r2SCAN+U+rVV10 predicts that Cs2MoBrCl5 (I4mm) has a calculated minimum direct band gap of 1.20 eV.
r²SCAN gives TiTaW14 (Cmmm) an ε1 at 633 nm of -1.6 and a dielectric loss factor ε″ at 633 nm wavelength of 25.